Computed values

Task: estimate the DFT (PBEsol) result for Nb3TiC4 in #65.
Answer: θ_D from the mean sound velocity 812.2 K

Q: What does DFT (PBEsol) give for Cd4HgS5 in #160?
A: The θ_D from the mean sound velocity is 205.3 K.